[GGA-PBEsol] ordered AlP0.25As0.75 (space group P-43m), +2% axial strain along [001] at fixed cross-section: min. optical phonon freq. at Γ (imag. as negative) = 97.33 cm-1
[r2SCAN meta-GGA] SnPbSTe (space group Pmm2): atomic volume = 31.4 A^3/atom
[DFT-LDA] Sb2Te3, isolated sheet, εxx = +1.6%, other strain components zero, x ∥ shortest lattice vector: CBM depth below vacuum = 4.51 eV
[r2SCAN meta-GGA] ordered W0.8Mo0.2N (space group Cm), uniaxial strain ε = +2% along [100]: calculated bandgap energy = 0.00 eV
[GGA-PBE] intermetallic Cr3MnGaSn (space group P4mm): density of states within about 0.2 eV of the Fermi energy = 0.891 states/eV per atom
[SevenNet-l3i5 (machine-learned potential)] intermetallic PdCuPtSn (space group F-43m): min. optical phonon freq. at Γ (imag. as negative) = 94.18 cm-1
[GGA-PBE] ordered Sn0.2Si0.8C (space group P3m1), uniaxial strain ε = -3% along [1-100]: average Poisson strain = 0.510 %
[GGA-PBE] Cu6GeGa (space group Pmm2): calculated bandgap energy = 0.00 eV
[PBE+D3(BJ)] ZrSe2 (space group P-3m1), at 3 GPa: calculated bandgap energy = 0.00 eV; vs observed: ZrSe2 (1T, P-3m1) at ambient pressure: band gap 1.1 eV
[SevenNet-0 (machine-learned potential)] Zr2HfGeO8 (space group P-4m2): ΔEf = -2.83 eV per atom
[GGA-PBE] intermetallic YFe5Al7 (space group Imm2): largest on-site spin moment = 2.220 Bohr magnetons
[PBE+U] barium strontium manganese oxide Ba2SrMn3O9 (space group P6_3/mmc): atomic volume = 12.5 A^3/atom
[PET-MAD-S 1.6 (machine-learned potential)] Sn4MgSeTe4 (space group I4mm) (remark: without LO-TO splitting): highest-frequency Γ mode without LO–TO splitting = 198 cm-1
[r2SCAN meta-GGA] Sr2HfRuO6 (space group C2/m): density of states within about 0.2 eV of the Fermi energy = 0.277 states/eV per atom, spin polarisation of the electronic states near the Fermi level = -100 %, largest on-site spin moment = 1.456 Bohr magnetons
[GGA-PBE] intermetallic AgAu2Sn (space group F-43m) (remark: doubtful): density of states within about 0.2 eV of the Fermi energy = 0.263 states/eV per atom
[SevenNet-0 (machine-learned potential)] calcium copper selenide CaCuSe2 (space group P4/mmm): atomic volume = 23.2 A^3/atom